Simulation summary

r2SCAN+rVV10 run on Ge4TeSe3 [#160] finished: magnetic moment per atom = 0.0 μB per atom
DFT (r2SCAN) run on VNiC [#2] (remark: the magnetic order is undecided) finished: magnetic moment per atom = 0.1 μB per atom
DFT (r2SCAN) run on Hf3TiN5 [#12] finished: atomic volume = 12 Å^3/atom
DFT (r2SCAN) run on Fe2Co2B [Pmmn] finished: energy relative to competing phases = 26 meV per atom